Calculated properties

transition-state theory on r²SCAN+rVV10 (no better than guessing on published processes) gives the initial uptake of MoOF4 with no inhibitor on bare copper(111) versus amorphous SiO₂, OH coverage 4.1 nm⁻² (precursor pressure of 10 Pa) (remark: this method missed its lab check on sticking probabilities; first steps on ideal surfaces, not a film's selectivity; one patch of a glass that a learned potential made; the limits are for a further step that takes 1 s or no time; the slab has a lower form; this approach missed its lab check on selectivity; uptake on Cu(111) may be too low) a lower limit of log10 of the uptake-rate ratio Cu(111)/SiO₂ at 250 °C of -9.2, a lower limit of log10 of the uptake-rate ratio Cu(111)/SiO₂ at 400 °C of -10.3, a lower limit of log10 of the uptake-rate ratio Cu(111)/SiO₂ at 550 °C of -10.5, an upper limit of log10 of the uptake rate on Cu(111) over that on SiO₂ at 250 °C of 0.0, an upper limit of log10 of the uptake rate on Cu(111) over that on SiO₂ at 400 °C of 0.3 and an upper limit of log10 of the uptake rate on Cu(111) over that on SiO₂ at 550 °C of 0.6.